Computed values

Compound  Symmetry  Theory  Average volume per atom [Å^3/atom]
trigonal Pt₂Ga₂Sn  P3̄m1  HSE06  18.1
tetragonal MgPt₅Al₄  P4/mmm  r2SCAN-L  14.9
orthorhombic Nb₉Cu  Cmmm  GAM  17.8
monoclinic Sn₂Cd₄Se₃Te₃  Cm  PET-OMat-S (machine-learned potential)  34.4